La6ZnPbC2 (P4/mmm) | SevenNet-l3i5 (machine-learned potential) | V/N: 28.7 Å³/atom
AlGa3Sb4 (#215), -3.6% biaxial strain in the (110) plane | MACE-MPA-0+D3(BJ) (machine-learned potential) | V/N: 27.5 Å³/atom
GeBi2Te4, two-dimensional structure | optB88-vdW (remark: doubtful) | ionisation energy: 5.44 eV
B2 CoFe | SCAN | net spin moment: 2.39 μ_B/atom [lab value: saturation moment per atom = 2.4 μB (nearly complete atomic order)]